First-principles data

tetragonal Tl2TeCl2Br4 (space group I4/m, no. 87) by PBEsol → softest optical mode frequency at q = 0 (negative if unstable) -28.38 1/cm, mean electronic dielectric constant ε∞ 5.274, n∞ (orientational average) 2.296
HfCuIn (space group P63mc) by PET-OMat-S (machine-learned potential) → softest optical mode frequency at q = 0 (negative if unstable) 95.87 1/cm